Q: What does r2SCAN+rVV10 give for an F atom (bonded to Ru of the surface) of adsorbed atomic F on H-covered Ru(0001) (θ = 1 ML, fcc sites) (coverage 0.99 per nm²) (remark: at best metastable, as a reacted form is lower)?
A: The bond length between adsorbate F and surface Ru is 1.99 Å and the height h above the top non-H atom of the adsorbate-free slab is 2.0 Å.